{"compound": "*CH3N(CH)CH2 + *O → *CH3N(C)CH2 + *OH on Mo(110)", "method": "rev-vdW-DF2", "remark": "not checked against measurements", "reaction energy (each species adsorbed separately) [eV]": 0.75}
{"compound": "COH(ads) → OH(ads) + C(ads) on Ru(10-15)", "method": "RPBE//rev-vdW-DF2", "remark": "not checked against measurements", "reaction energy (each species adsorbed separately) [eV]": -0.93}
{"compound": "a-SiO2 slab with 4.1 surface OH per nm²", "system": "reaction O-H* + Ru(PhEt)(Et-chd) → O-Ru(PhEt)(Et-chd·H)* (Ru(PhEt)(Et-chd) = (1-ethyl-1,4-cyclohexadiene)(ethylbenzene)ruthenium) at a full inhibitor layer of (dimethylamino)trimethylsilane (bound by SiMe3(NMe2) + H* → SiC3H9* + C2H7N; 2.8 per nm²), 1.45 nm² cell", "method": "ωB97M-V//r²SCAN+rVV10", "remark": "not checked against measurements; a spectator ligand has slipped on or left its metal; one patch of a glass that a learned potential made; the slab has a lower form", "reaction energy (from the separated reactants to the adsorbed products) [eV]": 1.90}
{"compound": "surface reaction SiHF3_ads → SiHF2_ads + F_ads on NiSi(111), Ni/Si termination", "method": "RPBE//rev-vdW-DF2", "remark": "not checked against measurements", "reaction energy (each species adsorbed separately) [eV]": -0.77}
{"compound": "scission of surface-bound CHCHCHCHCH into surface-bound CHCHCHCH and CH on the N/Ti termination of TiN(100)", "method": "optB88-vdW//rev-vdW-DF2", "remark": "not checked against measurements", "reaction energy (each species adsorbed separately) [eV]": 1.14}
{"compound": "reaction MoH(NH2)Cp2* → Mo(NH2)Cp2* + H* on Mo/N-terminated β-Mo2N(001)", "method": "r²SCAN+rVV10//rev-vdW-DF2", "remark": "this method puts whole depositions too far uphill", "reaction energy (each species adsorbed separately) [eV]": 0.10}
{"compound": "H-transfer step from adsorbed CH3CH2CH to the Rh(211) surface, CH3CH2CH* → CH3CH2C* + H*", "method": "rev-vdW-DF2", "remark": "not checked against measurements", "reaction energy (each species adsorbed separately) [eV]": -0.59}
{"compound": "CHCHCCO(ads) → CHCHC(ads) + CO(ads) on Ir(111)", "method": "rev-vdW-DF2", "remark": "not checked against measurements", "reaction energy (each species adsorbed separately) [eV]": -0.89}
{"compound": "a-HfO2 slab with 6.7 surface OH per nm²", "system": "reaction OH* + aniline → NHPh* + H2O, 1.19 nm² cell", "method": "ωB97M-V//r²SCAN+rVV10", "remark": "not checked against measurements; one patch of a glass that a learned potential made", "reaction energy (from the separated reactants to the adsorbed products) [eV]": -0.35, "reaction energy (from the separated reactants to the separated products) [eV]": 0.25, "desorption energy of the gaseous product [eV]": 0.60}
{"compound": "bond scission in adsorbed SiFI2 yielding SiI2* + F* on the Si/Ti-terminated (131) plane of the C54 polymorph of TiSi2 (Miller indices for a < b < c)", "method": "optB88-vdW//rev-vdW-DF2", "remark": "not checked against measurements", "reaction energy (each species adsorbed separately) [eV]": -0.11}
{"compound": "step HCl* + O* → OH* + Cl* on the (110) facet of W", "method": "r²SCAN+rVV10//rev-vdW-DF2", "remark": "not checked against measurements", "reaction energy (each species adsorbed separately) [eV]": -1.23}
{"compound": "adsorbate-free Ge(100) with p(2×2) dimer buckling", "system": "reaction SiH3Cl → SiH3* + Cl*, 1.28 nm² cell", "method": "rev-vdW-DF2//r²SCAN+rVV10", "remark": "not checked against measurements", "reaction energy (from the separated reactants to the adsorbed products) [eV]": -1.08}
{"compound": "AlN(0001), with NH2 on three in four of the top Al atoms and NH3 on the rest", "system": "reaction N-H* + Ru(tmm)(CO)3 → N-Ru(CO)3(tmm·H)* (with one of the surface's NH2 pulled off it and onto the Ru in the product's settled form, so that the unit has no bond to the surface; Ru(tmm)(CO)3 = tricarbonyl(trimethylenemethane)ruthenium), 1.00 nm² cell", "method": "ωB97M-V//r²SCAN+rVV10", "remark": "not checked against measurements; a product has no bond to the surface, and might desorb; other bonds change too; the polar slab has an unscreened field", "reaction energy (from the separated reactants to the adsorbed products, with the surface annealed) [eV]": 1.45}
{"compound": "the reaction Al(C2H5)2(EtCp)* → Al(C2H5)(EtCp)* + C2H5* on Al/Ni-terminated NiAl(110)", "method": "optB88-vdW//rev-vdW-DF2", "remark": "this method puts whole depositions too far uphill; a bond is so stretched that an adsorbate may be little more than its pieces", "reaction energy (each species adsorbed separately) [eV]": -0.06}
{"compound": "(CH3)3CN ligand loss from Ta((CH3)3CN)(NH2)* to give Ta(NH2)* and (CH3)3CN* on the N-terminated ε-TaN(10-11) surface", "method": "RPBE//rev-vdW-DF2", "remark": "this method puts whole depositions too far uphill", "reaction energy (each species adsorbed separately) [eV]": 0.51}
{"compound": "otherwise H-covered Si(001)-2×1, strained by −1.5% in its plane", "system": "reaction Cl* + H* → HCl(g) (recombinative desorption) with one atom from each of two neighbouring top atoms that aren't dimerised (SiH-Cl and SiH-H), 2.29 nm² cell", "method": "RPBE//r²SCAN+rVV10", "remark": "not checked against measurements", "reaction energy (to the separated products) [eV]": 0.36, "reaction energy (to the adsorbed products, before desorption) [eV]": 0.44, "desorption energy of the gaseous product [eV]": -0.07}
{"compound": "a-Al2O3 slab with 7.2 surface OH per nm²", "system": "reaction O-[C4H12NSi]* + WCl5 → O-WCl4* + [C4H12NSi]Cl at a full inhibitor layer of bis(dimethylamino)dimethylsilane (bound by SiMe2(NMe2)2 + H* → SiC4H12N* + C2H7N; 1.8 per nm²), 1.11 nm² cell", "method": "optB88-vdW//r²SCAN+rVV10", "remark": "not checked against measurements; one patch of a glass that a learned potential made; the slab has a lower form", "reaction energy (from the separated reactants to the adsorbed products) [eV]": -1.33, "reaction energy (from the separated reactants to the separated products) [eV]": -0.59}
{"compound": "HN(CH3)2_ad → CH3NHCH2_ad + H_ad on RhSi(011) (MnP-type, Si-terminated, axes b < a < c)", "method": "optB88-vdW//rev-vdW-DF2", "remark": "not checked against measurements", "reaction energy (each species adsorbed separately) [eV]": 0.54}
{"compound": "CH3C(C)C(C)CH3* → 2 CH3CC* step on a slab of RuSi(110) (CsCl prototype) terminated by Ru/Si", "method": "RPBE//rev-vdW-DF2", "remark": "not checked against measurements", "reaction energy (each species adsorbed separately) [eV]": 0.78}
{"compound": "amorphous hydrogenated silicon-rich nitride (SiN:H) with 13 atomic percent hydrogen (simulation cell Si52N56H16)", "system": "reaction Si-Si + HF → Si-F + H-Si of one molecule with one Si-Si bond, at one 2.6 Å bond picked for a low transition state, with the attacked Si bonded to 2 N and 2 Si, and the leaving Si to 1 N and 3 Si at angles of 109°, 112° and 126° to the bond", "method": "r²SCAN on r²SCAN+rVV10 geometries", "remark": "the same calculation in r2SCAN+rVV10 missed its lab check on reaction energies; the glass is a bond-switching model", "reaction energy (from the free gas and the empty glass, negative if favourable) [eV]": -1.51}
{"compound": "4H-SiC(0001), with one H on each top Si atom", "system": "reaction Si-H* + SiMe3(NMe2) → Si-NMe2* + SiHMe3 (SiMe3(NMe2) = (dimethylamino)trimethylsilane), 0.98 nm² cell", "method": "rev-vdW-DF2//r²SCAN+rVV10", "remark": "not checked against measurements; on the hexagonally stacked one of this polytype's two terraces", "reaction energy (from the separated reactants to the adsorbed products) [eV]": 0.05, "reaction energy (from the separated reactants to the separated products) [eV]": 0.36, "desorption energy of the gaseous product [eV]": 0.31}
{"compound": "the reaction Al(N(CH3)2)2Cl* → Al(N(CH3)2)Cl* + N(CH3)2* on Al-terminated Al3Ta(110)", "method": "r²SCAN+rVV10//rev-vdW-DF2", "remark": "this method puts whole depositions too far uphill", "reaction energy (each species adsorbed separately) [eV]": 0.46}
{"compound": "transfer of CH3 from adsorbed Al(CH3) to the Al/Ir-terminated IrAl(110) surface, leaving Al*", "method": "RPBE//rev-vdW-DF2", "remark": "this method puts whole depositions too far uphill", "reaction energy (each species adsorbed separately) [eV]": 1.12}
{"compound": "non-crystalline Si3N4 with 4.3 surface NH2 and 4.3 surface NH per square nanometer", "system": "reaction [C2H3O2]* + MoO2(acac)2 → acac* + [C2H3O2]MoO2(acac) (MoO2(acac)2 = bis(acetylacetonato)dioxomolybdenum) at a full inhibitor layer of acetic acid (bound by AcOH + NH2* → C2H3O2* + NH3; 4.3 per nm²), 1.16 nm² cell", "method": "HSE06-D3(BJ)//r²SCAN+rVV10", "remark": "not checked against measurements; its edge-sharing tetrahedra may be unusually reactive; one patch of a glass that a learned potential made; the slab has a lower form", "reaction energy (from the separated reactants to the adsorbed products) [eV]": 1.30, "reaction energy (from the separated reactants to the separated products) [eV]": 0.67}